[PBEsol ΔSCF on HSE06 geometries] SiO2 on (110) silicon, O atom (bonded to 2 Si at 1.66 to 1.68 Å with an angle of 120°; 1.5 Å from the defect's centre; 0.3 Å into the Si from the interface) at a Si vacancy (charge 0; 1.0 Å into the Si from the interface) in a stack (remark: atoms' shifts narrowly missed their lab check; one small model of the interface; atoms move off their sites): O 1s BE shift vs. the same atom without the defect = 0.21 eV, O 1s initial-state shift referenced to the same atom without the defect = 0.29 eV, O 1s chemical shift due to final-state effects, relative to the same atom in the defect-free system = -0.08 eV
[transition-state theory on rev-vdW-DF2//r2SCAN+rVV10 (no better than guessing on published processes)] pristine Cu(111) compared to a-HfO2 with a surface OH density of 6.7 per nm², initial uptake of bis(cyclopentadienyl)dimethylhafnium after the inhibitor bis(dimethylamino)dimethylsilane (100 Pa; a full layer wherever it stays), precursor pressure of 10 Pa (remark: this method missed its lab check on sticking probabilities; first steps on ideal surfaces, not a film's selectivity; one patch of a glass that a learned potential made; the limits are for a further step that takes 1 s or no time; this approach missed its lab check on selectivity; uptake on Cu(111) may be too high; uptake on HfO2 is rough): lower bound on log10(r_uptake on Cu(111) / r_uptake on HfO2) at 150 °C = 13.5, lower bound on log10(r_uptake on Cu(111) / r_uptake on HfO2) at 250 °C = 10.8, lower bound on log10(r_uptake on Cu(111) / r_uptake on HfO2) at 350 °C = 9.2, upper limit of the common logarithm of the uptake rate on Cu(111) divided by that on HfO2, 150 °C = 19.1, upper limit of the common logarithm of the uptake rate on Cu(111) divided by that on HfO2, 250 °C = 15.6, upper limit of the common logarithm of the uptake rate on Cu(111) divided by that on HfO2, 350 °C = 13.2
[PBE0-D3(BJ)/SMD//B3LYP-D4] aqueous-phase hydrolysis of the Ge-O linkage by H3O⁺ in the Ge(OH)3-OGe(OH)3 cluster representing GeO2, extra explicit waters: 3, etchant: 1 M, mechanism: associative (remark: this method missed its lab check; probably too high, as the hydronium must stay beside the bond): relative free energy of the product complex (PC) at 25 °C, with the sum of the isolated reactants set to zero = 26.4 kJ/mol
[scalar-relativistic r2SCAN] free pair of neutral iron and gold atoms, lowest-lying state found, unrestricted orbitals: expectation value of the S² operator with the atoms 0.8 Å apart = 3.76, expectation value of the S² operator with the atoms 0.9 Å apart = 3.76, expectation value of the S² operator with the atoms 1 Å apart = 3.76, expectation value of the S² operator with the atoms 1.1 Å apart = 3.76, expectation value of the S² operator with the atoms 1.2 Å apart = 3.75, expectation value of the S² operator with the atoms 1.3 Å apart = 3.76
[CCSD(T)//ωB97X-D3(BJ)] Cl atom elimination from GaCl2(OSiH3) upon gas-phase electron capture to leave the GaCl(OSiH3)⁻ anion (remark: not checked against measurements): 0 K thermochemical limit for the reaction = 1.20 eV
[LAK] cubic Ba-Bi compound BaBi3 (Pm-3m), r²SCAN geometry (remark: without dispersion, so weakly bound layers or chains may lie too far apart; the lattice has imaginary phonons at 295 K in one or more functionals): ρλ at constant λ = 13.4 ×10⁻¹⁶ Ω m²
[HSE06 band edges on the r2SCAN+rVV10 line-up] a shorted capacitor of tetragonal (P4mm) PbZr0.5Ti0.5O3 (001) between RuO2-ended SrRuO3(001) electrodes, 17 cation planes thick, ending in PbO, ordered alloy, cubic perovskite SrRuO3 strained to fit the film, abrupt single-domain model (remark: this method missed its lab check; sensitive to spin): conduction-band offset from the electrode Fermi level (P away from the interface) = 2.21 eV, electron barrier Φe at the interface with positive bound polarization charge = 1.04 eV, hole injection barrier at the electrode from which the polarization points away = 1.34 eV, hole barrier Φh at the interface with positive bound polarization charge = 2.51 eV
[HSE] monoclinic InGaZnO4 (indium gallium zinc oxide) (P2/m), vacancy-vacancy pair (V_O–V_Ga), cation-ordered structure, O site coordinated by 2 Ga + 2 Zn, average distance 1.99 Å, total magnetic moment 1 μB for q = +2 and 2 μB for q = +1, metastable configuration for q = +2 (remark: may be a broken-symmetry spin state; one charge is never the lowest (negative U); such values missed their lab check): effective mode energy in charge state +2, one-dimensional +2/+1 configuration coordinate = 26 meV, relaxation energy in charge state +1, from the equilibrium geometry of charge state +2 = 0.99 eV, Huang–Rhys factor in charge state +1, starting from the geometry of charge state +2 = 29, effective mode energy in charge state +1, one-dimensional +2/+1 configuration coordinate = 29 meV, emission bandwidth at 0 K for electron capture by a center of charge +2 = 0.43 eV
[a collision-limit estimate on r2SCAN-D4//PBE0-D3(BJ)] gas-phase reaction TeH(SMe) → TeH + SMe (remark: not checked against measurements; spin-orbit coupling is treated only roughly): log10 k∞ (s⁻¹), upper bound, 200 °C = -5.0, log10 k∞ (s⁻¹), upper bound, 300 °C = -1.3, log10 k∞ (s⁻¹), upper bound, 400 °C = 1.4
[harmonic transition-state theory on r2SCAN+rVV10//rev-vdW-DF2] HCOO(a) → HCO(a) + O(a) on the Ru(10-15) facet (remark: the same calculation in rev-vdW-DF2 missed its lab check on barriers; a much lower path may exist): log10(k1/s⁻¹), forward step, T = 200 °C = 0.6, log10(k1/s⁻¹), forward step, T = 300 °C = 2.6, log10(k1/s⁻¹), forward step, T = 400 °C = 4.1, log10 kb (s⁻¹ per site, unit coverages) at 300 °C = -0.2
[harmonic transition-state theory on r2SCAN+rVV10//rev-vdW-DF2] breakdown of Si(CH3)2(CHCH2) already adsorbed on Al-terminated θ-CuAl2(001) into co-products Si(CH3)2* and CH2CH* (remark: the same calculation in rev-vdW-DF2 missed its lab check on barriers): log10(k1/s⁻¹), forward step, T = 200 °C = 4.3, log10(k1/s⁻¹), forward step, T = 300 °C = 5.8, log10(k1/s⁻¹), forward step, T = 400 °C = 7.0, log10 kb (s⁻¹ per site, unit coverages) at 300 °C = 2.2
[r2SCAN+rVV10] (100) slab in vacuum with 6 cation layers cleaved from bulk θ-Al2O3 (space group C2/m), orientation referred to a 11.8 Å × 2.9 Å × 5.6 Å cell, 2×1 periodic cell, after adsorption of 5 H2O per 33 Å² on each face (remark: not checked against measurements; some molecules are loosely bound and turn easily; sensitive to the arrangement of H): ECN of cation layer 1 from the higher-vacuum-level face = 4.9, ECN of cation layer 2 from the higher-vacuum-level face = 4.9, ECN of cation layer 3 from the higher-vacuum-level face = 4.9, ECN of cation layer 4 from the higher-vacuum-level face = 4.9, ECN of cation layer 5 from the higher-vacuum-level face = 4.9, ECN of cation layer 6 from the higher-vacuum-level face = 4.9
[B3LYP-D4/C-PCM with 12 explicit outer waters] [CuF2(H2O)4](aq), octahedral, one unpaired electron (remark: a structure keeps a stray imaginary mode): Cu–F bond length (avg.) = 1.958 angstrom, ⟨r(Cu–OH2)⟩ = 2.252 angstrom, H-bond count with outer waters (solute as donor) = 8, H-bond count with outer waters (solute as acceptor) = 8
[ωB97X-D3(BJ)] gaseous MoCl(CO)⁺, quintet, cation of: carbonylchloromolybdenum: Hirshfeld charge of the molybdenum atom = 0.86 e, Hirshfeld charge of the chlorine atom = -0.09 e, total Hirshfeld charge of the carbon monoxide ligand = 0.23 e, Hirshfeld spin population ρ_spin(Mo) = 3.58, Hirshfeld spin population ρ_spin(Cl) = 0.22, Hirshfeld ρs(CO ligand) = 0.21
[r2SCAN+rVV10] clean p(2×2)-reconstructed Si0.5Ge0.5(100) surface with asymmetric dimers, reaction Si2H6 → SiH2(SiH3)* + H*, 1.22 nm² supercell (remark: not checked against measurements; one random arrangement of the alloy): reaction energy with the products still adsorbed, referenced to the separated reactants = -1.91 eV
[HSE06 (partly with r2SCAN force constants) + T-matrix and Boltzmann transport] cubic AsB (F-43m), hydrogen interstitial, neutral charge state, 1 unpaired electron, defect concentration 1 × 10²⁰ cm⁻³, T = 300 K, RTA (remark: the same calculation in r2SCAN missed its lab check; leaves out scattering by the defect's spin or reorientation; from a small supercell, whose images affect the defect strongly; rough, as an atom is too loosely held to be harmonic): cut-off frequency below which phonon modes account for 50% of the lattice heat conduction = 4.4 THz, mean free path below which phonons carry 50% of the heat = 220 nm
[r²SCAN] 4H-SiC (P63mc) with Al on 2.08% of the Si sites (1.0×10²¹ cm⁻³), periodic array of neutral dopants, site beside 4 C (hexagonal), at the undoped r2SCAN lattice, site symmetry 3m (remark: not checked against measurements; another form is close in energy, and other methods may prefer it): mean Al nearest-neighbour bond length = 1.975 angstrom, shortest nearest-neighbour bond length at the aluminum atom = 1.974 angstrom, longest first-neighbour distance around the aluminum atom = 1.978 angstrom, displacement of the Al atom from its ideal lattice site = 0.00 angstrom, avg. NN bond length of the replaced host atom (undoped) = 1.888 angstrom, ⟨Δa/a⟩ expected on full cell relaxation = 0.118 %
[ωB97M-V//ωB97X-D3(BJ)] unimolecular decomposition BOCl2⁻ → O + BCl2⁻ in vacuum (remark: not checked against measurements): dissociation energy at 0 K = 8.59 eV
[TASK] interstitial H near the a-SiO2/a-InGaZnO4 interface in structure model 2, d = 1.5 Å from interface 1 into a-SiO2, bonding: 1 O (q = +1), 1 O (q = -1) (remark: one site in one model; one charge is only metastable; the H stays a proton, with its electrons on the stack's own atoms; its depth differs with its charge; the same calculation in HSE06 missed its lab check): Fermi level above the amorphous InGaZnO4 VBM at which charge states +1 and 0 have equal formation energy = 3.14 eV
[r2SCAN+rVV10] La-doped wurtzite Al0.67Sc0.33N with La on 16.7% of cation sites, (0001) film with εxx = εyy = -1% in the film plane, one Al24Sc16La8N48 SQS supercell, all dipoles reversed together via the layered hexagonal structure: volume per cation site (TS) = 24.37 Å3, (c/a)_TS = 1.454, calculated bandgap (at the transition state) = 1.70 eV
[rev-vdW-DF2] cyclo-C(CH2CH3)(O)CCCHCH adsorbed on Rh(211): net charge of the adsorbed species by Bader analysis = -0.82 e, work-function difference between the surface with and without the adsorbate, one adsorbate per 1.07 nm² = -0.51 eV, top harmonic vibrational frequency of the adsorbed species = 3055 cm-1
[PBE0-D3(BJ)/SMD//B3LYP-D4 with no outer waters] complex formation step C7H6N2 + [In(H2O)6]³⁺ ⇌ [In(C7H6N2)(H2O)5]³⁺ + H2O in aqueous medium, ligand, in any protonation state: benzimidazole (remark: the same calculation in ωB97M-V/SMD missed its lab check; the method's mean absolute error on like measurements is 8.8 log units): log stability constant (log₁₀ K) at 25 °C = 5.6
[HSE06 on r2SCAN geometries] In-Zn-O in the amorphous phase (In:Zn at. ratio 1:3), O atom (bonded to 2 In and 2 Zn; 3.63 Å from the defect) at interstitial H (charge -1; as a hydroxyl; nearest metals Zn at 2.2 Å, Zn at 2.4 Å, Zn at 2.4 Å, Zn at 2.4 Å and Zn at 2.4 Å) (remark: such values missed their lab check; a learned potential made the glass; it may ionize in a larger cell; metals trap two of the electrons, and in HSE06 such forms are almost never as stable as charge +1): ¹⁷O quadrupolar coupling constant C_Q = -1.60 MHz
[RPBE-D3//r2SCAN+rVV10] atomic F adsorbed on Si(111), with one OH on each top Si atom, surface coverage 0.87 /nm² (remark: not checked against measurements; an idealized termination; a bond of the surface opens): Ead (negative values indicate attraction to the surface) = -3.52 eV, adsorption energy relative to ½ F2 = -2.54 eV